[r2SCAN] hexagonal GaN, complex of Be at an interstitial site and a substitutional Ca impurity at the Ga site, charge +1, C1 but nearly Cs symmetry, local vibrational mode: the 4th highest of 9 found about its light atoms, in a phonon gap (remark: further local modes may be missing): kinetic energy distribution (KED) fraction for one gallium atom 2.20 Å from the defect's beryllium = 0.03, fraction of the mode's kinetic energy on one N atom 1.59 Å from the defect Be atom = 0.03